{"formula": "WC-type RuB", "xc": "HSE06 hybrid DFT", "mean atomic volume [A^3/atom]": 10}
{"formula": "GaInCuAgSe₄", "sg": "I4̄", "case": "+3% biaxial strain in the (100) plane", "xc": "PET-OMat-S (machine-learned potential)", "elastic strain energy [meV per atom]": 7.174, "mean biaxial stress (tension positive) [GPa]": 1.487}
{"formula": "WTiO₅", "sg": "Pmc2₁", "case": "-0.75% uniaxial strain along [100]", "xc": "DFT (PBEsol)", "computed bandgap [eV]": 0.9}
{"formula": "ordered In₀.₅Sc₀.₅N", "sg": "Pmc2₁", "case": "on the lattice of InGaN2", "xc": "PET-OMAD-S (machine-learned potential)", "bulk elastic modulus [GPa]": 211}